Formula & Space group & System & Functional & Result \\
\hline
rubidium difluoroiodate(100) & Pca2_1, No. 29 & 8.4 Å film & DFT-PBEsol & ionization potential 6.28 eV \\
Sr2SiO4 & Fddd & (010) surface, 12.7 Å film & vdW-DF-cx & electron affinity 2.04 eV \\